r2SCAN gives magnesium-doped c-GaN with a doping level of 10^15 cm⁻³, grown in 10^−2 bar of hydrogen at 1200 °C (anion share 1) and post-annealed at 975 °C (remark: hydrogen from H2 or its compound with the anion, whichever gives it the lower chemical potential) a Fermi energy at room temperature of 0.297 eV and an EA − EV of 0.127 eV.